First-principles data

DFT (PBE) predicts that a V_Sb× center in half-Heusler RuTaSb (24-site supercell) has a theoretical HOMO-LUMO gap of 0.000 eV. DFT (PBE) predicts that a Mg_Bi center in cubic Bi3La4 in I-43d (16.7% Mg substitution) has an a of 9.892 Å, an average of the 8 shortest interatomic distances from the doping site of 3.489 Å and an atomic volume change ΔΩ/Ω_0 of 0.156 %. DFT (PBEsol) predicts that a (110)-oriented tetragonal silver gallium sulfide surface (8.0 Å thin film) has an E_vac − E_CBM of 4.21 eV. DFT (PBEsol) predicts that Sn2Si6GeC7 in Imm2 has an average DOS within approximately ±0.4 eV of the Fermi level of 0.106 states/eV per atom. DFT (PBE) gives the (100) surface of Ba3Al2Si2 in Immm (6.4 Å film) an average DOS within approximately ±0.2 eV of the Fermi level of 0.563 states/eV per atom. r2SCAN+D3(BJ)-ATM predicts that Nb substituting for Ta in TiTaCN in R3m (1 in 7) has an average DOS within approximately ±0.4 eV of the Fermi level of 0.314 states/eV per atom. PET-OMAD-S (machine-learned potential) gives cubic palladium monosilicide (PdSi) in P213 an enthalpy of formation of -0.49 eV per atom. As measured, PdSi (Pnma) has a formation enthalpy of -57.8 kJ/mol. HSE06@PBE gives monoclinic Ga2AlLuO6 in Cm a theoretical E_g of 4.64 eV. DFT (LDA) gives the (010) facet of lautite (CuAsS) (7.7 Å thin film) (remark: doubtful: it includes the strain energy of another functional's geometry) an E_surf of 0.66 J/m2. HSE06@PBE predicts that the (110) surface of HfZrO4 in I41/a (7.1 Å film) has an ionization potential (IP) of 7.00 eV. HSE06+D3(BJ) gives a two-dimensional crystal of monoclinic ordered BiSbSe1.5Te1.5 in Pm (1L nanosheet) a theoretical E_g of 0.80 eV. HSE06@PBE gives the (11-20) facet of rhombohedral sodium bismuth sulfide (NaBiS2) in R-3m (8.0 Å thin film) an ionization potential (IP) of 5.19 eV. PBE+D3(BJ) gives a two-dimensional crystal of rhombohedral ScBiSe2Te in R3m (1L nanosheet) (remark: doubtful) an E_vac − E_CBM of 4.90 eV. MACE-MPA-0 (machine-learned potential) gives a V_Zn× center (site 1 of 3) in trigonal ordered Mg0.25Zn0.75O in P3m1 (32-atom cell, chemical potentials of the pure elements) an E_form of 4.43 eV. DFT (PBE) predicts that hexagonal Pd2Ge in P-62m (remark: doubtful: it includes the strain energy of another functional's geometry) has an enthalpy of formation of -0.52 eV per atom. WC gives a (110)-oriented zinc blende aluminum phosphide surface (17.5 Å thin film) (remark: doubtful: it includes the strain energy of another functional's geometry) an E_surf of 1.05 J/m2. DFT (PBEsol) predicts that a (010)-oriented orthorhombic Ga3AsN2 surface in Cmc21 (8.9 Å thin film) has a theoretical lowest direct bandgap of 1.335 eV. PET-OMAD-S (machine-learned potential) gives a (100)-oriented orthorhombic NiPdGe2 surface in Pmn21 (5.3 Å thin film) an E_surf of 1.36 J/m2. vdW-DF-cx predicts that a (110)-oriented tetragonal Hf5CN4 surface in I4/m (20.4 Å thin film) has an average DOS within approximately ±0.2 eV of the Fermi level of 0.276 states/eV per atom. MACE-MPA-0 (machine-learned potential) gives rock-salt NaCl in Fm-3m a shear modulus (VRH average) of 13.94 GPa, a Hill Young's modulus E_H of 34.17 GPa, an elastic stiffness c11 of 42.83 GPa, an elastic stiffness c12 of 9.70 GPa, an elastic stiffness c44 of 12.42 GPa and a VRH Poisson's ratio of 0.226. As measured, it has a shear modulus of 14.9 GPa (halite, isotropic polycrystalline average), a Young's modulus of 39.96 GPa, a C11 of 48.7 GPa (cubic, single crystal, 298 K), a C12 of 13 GPa (single crystal, 300 K, adiabatic, ultrasonic), a C44 of 12.8 GPa (halite, single crystal, 298 K) and a Poisson's ratio of 0.25 (rock salt). DFT (PBEsol) gives the (010) surface of SnPb2SiCGe3 in Amm2 (20.7 Å film) a theoretical E_g of 0.00 eV. MACE-MPA-0 (machine-learned potential) gives AgSe3 in Im-3m an average volume per atom of 21.8 A^3/atom. DFT (PBE) gives triclinic ordered Ga0.375Al0.625Sb0.875As0.125 in P1 an average volume per atom of 29.3 A^3/atom. DFT (PBE) predicts that a C_N center (next to 6 Sc) in monoclinic AlSc5N6 in C2/m (1/12 substitution) has an energy of substitution of 3.79 eV.